| Formula | Method | Remark | Thermochemical threshold at 0 K [eV] |
|---|---|---|---|
| gas-phase dissociative electron attachment e⁻ + ZnMe2(PH3) → ZnMe(PH3) + CH3⁻ | PBE0-D3(BJ)//ωB97X-D3(BJ) | not checked against measurements | 3.08 |
| SH⁺ + B + 2e⁻ fragmentation channel of gas-phase B(SH) under electron ionization | ωB97M-V//ωB97X-D3(BJ) | not checked against measurements | 14.56 |